Crystal & Space group & Case & Theory & Remark & Result \\
\hline
Si2GeSn & Fmm2 & (010) surface, 4.8 Å film, hydrogen-capped & r²SCAN & - & centre-to-centre vertical distance between the film's highest and lowest atoms other than hydrogen 3.535 angstrom; minimum interatomic distance excluding H atoms 2.406 angstrom \\
Ba$_3$Zr$_2$TiO$_9$ & P-3m1 & rubidium substitutional on barium (site 2 of 2), 1-in-9 replacement & GGA-PBEsol & - & maximum spin magnetic moment on a single atom 0.047 μ_B \\
MgPdNiO$_4$ & Imma & platinum substitutional on palladium, 1-in-4 replacement & LDA & doubtful: it includes the strain energy of another functional's geometry & substitutional energy -0.16 eV \\
Ga$_8$PAs$_4$Sb$_3$ & Cm & neutral antisite antimony on the gallium sublattice (site 5 of 8), simulation box of 32 atoms & optPBE-vdW & doubtful & M$_{tot}$ per cell 0.196 μ_B; maximum spin magnetic moment on a single atom 0.032 μ_B \\
Sc$_3$PdNi$_2$ & P4/mmm & (110) surface, 6.7 Å thick film & r²SCAN & - & E$_{vac}$ − E$_F$ 3.63 eV \\
La$_6$Pt$_4$CuAuIn$_6$ & P-62m & - & r²SCAN & - & V/N 24.1 Å³ per atom \\
CaGa$_4$O$_7$ & C2/c & ruthenium substitutional on gallium (site 2 of 2), 1-in-16 replacement & r²SCAN & doubtful: differences from other cells or methods may come from unequal k-meshes, smearings or other settings & maximum spin magnetic moment on a single atom 0.603 μ_B \\
Ti$_2$NbCN$_2$ & I4mm & (110) surface, 10.7 Å thick film & HSE & - & calculated band gap 0.00 eV \\
TaNb$_2$Mo$_3$ & Cmmm & hafnium substitutional on molybdenum (next to 4 Mo and 4 Nb), 1-in-12 replacement & r²SCAN & - & cell parameter a 3.231 angstrom; unit-cell parameter b 4.636 angstrom; cell parameter along the c axis 13.54 angstrom; average of the 8 shortest interatomic distances from the doping site 2.852 angstrom; ΔV$_{atom}$/V$_{atom}$ 1.417 % \\
CrTiZrN$_3$ & I4mm & boron substitutional on nitrogen (next to 4 Cr, 1 Ti and 1 Zr), 1-in-15 replacement & GGA-PBEsol & - & density of states N(E) averaged over approximately E$_F$ ± 0.4 eV 0.388 states/eV per atom; spin polarisation in the vicinity of the Fermi level 1.48 %; M$_{tot}$ per cell 9.681 μ_B; maximum spin magnetic moment on a single atom 2.114 μ_B \\
MnSnS4 & P2/m & sheet, 2 layers & LDA & - & E$_{vac}$ − E$_F$ 6.38 eV \\
TiCoAl4 & Amm2 & neutral Ti vacancy, 36-atom cell & r²SCAN & - & mean radial displacement of the defect's first coordination shell (positive outward) -0.056 angstrom; max. displacement of host atoms 0.280 angstrom \\